{"formula": "ilmenite-type ZnSnO3", "sg": "R-3", "xc": "MPB, on r²SCAN with the gap of HSE06", "min. pitch of two adjacent waveguides operating at 633 nm [nm]": 1133}
{"formula": "HgTiO3", "sg": "R-3, no. 148", "xc": "MPB, on r²SCAN+rVV10 with the gap of HSE06", "min. pitch of two adjacent waveguides operating at 633 nm [nm]": 743}